monoclinic HfO2 [P21/c], In on Hf's site next to S on O's site, charge +3, on the O site with 4 Hf at 2.14 to 2.25 Å by r2SCAN (remark: such values missed their lab check) → ΔEB(O 1s) w.r.t. perfect bulk (initial-state approx., 1 atom, 2.1 Å from defect center) 0.64 eV, initial-state O 1s core-level binding energy shift relative to pristine bulk for an atom 2.2 Å from the defect center (3rd highest value among 3 inequivalent site types at that distance) 0.58 eV, O 1s BE(defective) − BE(pristine), initial state only, single atom, 2nd highest value of 3 kinds of site at 2.2 Å from the defect centre 2.58 eV, O 1s binding energy shift from the defect-free crystal in the initial-state approximation, for one atom 2.2 Å from the defect centre (highest value of 3 site types at this distance) 2.75 eV, O 1s binding energy shift from the defect-free crystal in the initial-state approximation, for one atom 2.7 Å from the defect centre (lower value of 2 site types at this distance) 0.13 eV, initial-state O 1s core-level binding energy shift relative to the pristine crystal for an atom 2.7 Å from the defect center (higher value of 2 inequivalent site types at that distance) 0.31 eV
monoclinic ZrO2 [P2_1/c, no. 14], Ta substituting for Zr next to an O-site vacancy, +1 charge state, on the oxygen site with 4 zirconium neighbors between 2.15 and 2.27 Å by r2SCAN (remark: such values missed their lab check) → O 1s binding energy shift from the defect-free crystal in the initial-state approximation, for one atom 1.9 Å from the defect centre (lower value of 2 site types at this distance) 0.71 eV, initial-state O 1s core-level binding energy shift relative to the pristine crystal for an atom 1.9 Å from the defect center (higher value of 2 inequivalent site types at that distance) 0.77 eV, ΔEB(O 1s) w.r.t. perfect bulk (initial-state approx., 1 atom, 2.0 Å from defect center) 0.59 eV, O 1s binding energy shift from the defect-free crystal in the initial-state approximation, for one atom 2.9 Å from the defect centre (lower value of 2 site types at this distance) 0.22 eV, initial-state O 1s core-level binding energy shift relative to the pristine crystal for an atom 2.9 Å from the defect center (higher value of 2 inequivalent site types at that distance) 0.42 eV, ΔEB(O 1s) w.r.t. perfect bulk (initial-state approx., 1 atom, 3.0 Å from defect center) 0.36 eV
rhombohedral LaAlO3, Co substituting for Al, defect charge of 0 by r2SCAN (remark: such values missed their lab check) → initial-state O 1s BE shift vs. the perfect crystal (avg. of 6 atoms, 1.9 Å from defect center) 0.33 eV
hexagonal La2O3 [P-3m1, no. 164], Hf substituting for La next to Sr substituting for La, 0 charge state, on the oxygen site with 4 lanthanum neighbors between 2.37 and 2.45 Å by r2SCAN (remark: such values missed their lab check) → ΔEB(O 1s) w.r.t. perfect bulk (initial-state approx., 1 atom, 3.5 Å from defect center) 0.29 eV, O 1s binding energy shift from the defect-free crystal in the initial-state approximation, for one atom 3.9 Å from the defect centre (lower value of 2 site types at this distance) -0.16 eV, initial-state O 1s core-level binding energy shift relative to the pristine crystal for an atom 3.9 Å from the defect center (higher value of 2 inequivalent site types at that distance) 0.25 eV, ΔEB(O 1s) w.r.t. perfect bulk (initial-state approx., 1 atom, 5.2 Å from defect center) -0.21 eV
ZrSiO4 [I41/amd], F on O's site next to P on Si's site, charge 0 by r2SCAN (remark: such values missed their lab check) → ΔEB(O 1s) w.r.t. perfect bulk (initial-state approx., 1 atom, 1.5 Å from defect center) 0.72 eV, initial-state O 1s BE shift vs. the perfect crystal (avg. of 2 atoms, 1.8 Å from defect center) 0.45 eV, initial-state O 1s BE shift vs. the perfect crystal (avg. of 2 atoms, 3.1 Å from defect center) 0.01 eV, initial-state O 1s BE shift vs. the perfect crystal (avg. of 2 atoms, 3.5 Å from defect center) 0.01 eV, ΔEB(Si 2p) w.r.t. perfect bulk (initial-state approx., 1 atom, 3.6 Å from defect center) 0.03 eV, ΔEB(O 1s) w.r.t. perfect bulk (initial-state approx., 1 atom, 3.7 Å from defect center) -0.11 eV
alpha-quartz SiO2 [P3221], Ga on Si's site next to interstitial K, charge 0 by r2SCAN (remark: such values missed their lab check) → O 1s binding energy shift from the defect-free crystal in the initial-state approximation, for one atom 3.1 Å from the defect centre (lower value of 2 site types at this distance) -0.98 eV, initial-state O 1s core-level binding energy shift relative to the pristine crystal for an atom 3.1 Å from the defect center (higher value of 2 inequivalent site types at that distance) 0.07 eV, ΔEB(O 1s) w.r.t. perfect bulk (initial-state approx., 1 atom, 3.4 Å from defect center) 0.18 eV, ΔEB(O 1s) w.r.t. perfect bulk (initial-state approx., 1 atom, 3.6 Å from defect center) 0.47 eV, ΔEB(O 1s) w.r.t. perfect bulk (initial-state approx., 1 atom, 3.7 Å from defect center) 0.51 eV, ΔEB(O 1s) w.r.t. perfect bulk (initial-state approx., 1 atom, 3.9 Å from defect center) 0.50 eV
cubic Y2O3 [Ia-3], Hf on Y's site next to a vacancy of O, charge -1, on the Y site with 6 O at 2.25 to 2.33 Å by r2SCAN (remark: such values missed their lab check) → ΔEB(O 1s) w.r.t. perfect bulk (initial-state approx., 1 atom, 3.6 Å from defect center) -0.23 eV, ΔEB(O 1s) w.r.t. perfect bulk (initial-state approx., 1 atom, 3.7 Å from defect center) -0.12 eV, ΔEB(O 1s) w.r.t. perfect bulk (initial-state approx., 1 atom, 3.8 Å from defect center) -0.14 eV, ΔEB(O 1s) w.r.t. perfect bulk (initial-state approx., 1 atom, 5.2 Å from defect center) -0.30 eV, ΔEB(O 1s) w.r.t. perfect bulk (initial-state approx., 1 atom, 5.3 Å from defect center) -0.29 eV, ΔEB(O 1s) w.r.t. perfect bulk (initial-state approx., 1 atom, 5.5 Å from defect center) -0.38 eV
zircon-type HfSiO4, F substituting for O next to N substituting for O, defect charge of 0 by r2SCAN (remark: such values missed their lab check) → initial-state O 1s BE shift vs. the perfect crystal (avg. of 2 atoms, 2.5 Å from defect center) 0.06 eV, initial-state O 1s BE shift vs. the perfect crystal (avg. of 2 atoms, 2.6 Å from defect center) -0.03 eV, ΔEB(O 1s) w.r.t. perfect bulk (initial-state approx., 1 atom, 3.0 Å from defect center) 0.06 eV, ΔEB(O 1s) w.r.t. perfect bulk (initial-state approx., 1 atom, 3.3 Å from defect center) -0.02 eV, initial-state O 1s BE shift vs. the perfect crystal (avg. of 2 atoms, 3.8 Å from defect center) 0.08 eV, initial-state O 1s BE shift vs. the perfect crystal (avg. of 2 atoms, 3.9 Å from defect center) -0.10 eV